crystal, space group, system, functional, remark, ionization energy [eV], experiment
Ga3Al2P4Sb, Cm, "(010) surface, 3.9 Å film", DFT-HSE06, -, 5.99, -
HgZnO2, R-3m, "(11-20) surface, 6.4 Å film", DFT-r2SCAN, -, 5.93, -
ZrS2I2, -, "Br substituting for I in a sheet, 1 in 12", HLE17, -, 7.68, -
CaAuAs, P63mc, "(11-20) surface, 8.8 Å film", HISS, -, 4.62, -
RaAs2O6, P-31m, "(10-11) surface, 10.4 Å film", DFT-HSE06, -, 7.70, -
GaAlAsSb, Pmm2, "(010) surface, 14.6 Å film", HISS, -, 5.31, -
ZnTe (zinc telluride), Pmmn, "(010) surface, 13.2 Å film", DFT-HSE06, -, 5.56, "ZnTe (cubic): ionisation energy 5.76 eV (298 K, photoelectric threshold)"
Ga2SeS, -, "neutral sulfur-on-gallium antisite defect (S_Ga) (next to 1 Ga, 2 S and 1 Se) in a sheet, 32-atom cell", DFT (LDA), doubtful, 5.88, -
Cs2PbCl2Br2, I4/mmm, "(100) surface, 5.6 Å film", DFT-PBEsol, -, 5.50, -
KAuSe, Cmcm, "(010) surface, 16.3 Å film", optB86b-vdW, -, 4.47, -
KLiO, Cmce, "(110) surface, 12.8 Å film", GAM, -, 2.68, -
NaScS2, R-3m, "(11-20) surface, 3.7 Å film", r2SCAN+rVV10, -, 6.08, -